Simulation summary

With DFT-r2SCAN, we obtain for Ag4ZnF7 in C2/m (remark: has imaginary modes) a most negative phonon frequency of -83 cm^-1.